Computed values

cubic Cu<sub>2</sub>NiAg (No. 216) by PBE => average DOS within approximately ±0.2 eV of the Fermi level 0.468 states/eV per atom, Fermi-surface average of v<sub>F</sub> 5.705 10⁵ m/s
Rh2AuAg (P2/m), on the lattice of Pt2AuAg by AM05 => average DOS within approximately ±0.2 eV of the Fermi level 1.489 states/eV per atom, Fermi-surface average of v<sub>F</sub> 2.964 10⁵ m/s, max. atomic spin moment m<sub>s</sub> 0.001 μB
zincblende BeO, +1.6% isotropic strain within the (111) plane by PBE (remark: without LO-TO splitting) => top zone-centre optical mode 689 cm-1; vs experimental value: unstrained BeO (bromellite, P63mc): highest zone-centre phonon = 1097 cm⁻¹ (Raman)
GdFeO3-type LaTiO<sub>3</sub> by r²SCAN (remark: doubtful: a missing or small moment may come from starting with too little spin, or none) => average DOS within approximately ±0.4 eV of the Fermi level 0.456 states/eV per atom
2H-LiNbS<sub>2</sub> by CHGNet 0.3.0 (machine-learned potential) => lowest Γ-point phonon frequency excluding acoustic modes (imaginary reported as negative) 39.95 cm-1
rhombohedral SbFe<sub>3</sub>O<sub>6</sub> (No. 146) by revPBE => magnetic moment 0.39 Bohr magnetons per atom
CsZr2P2 (I4/mmm) by MS2 (remark: doubtful: it includes the strain energy of another functional's geometry) => formation energy -0.84 eV/atom
monoclinic In<sub>2</sub>Cd<sub>3</sub>SnO<sub>8</sub> (No. 8) by HSE06 => calculated VBM–CBM gap 1.53 eV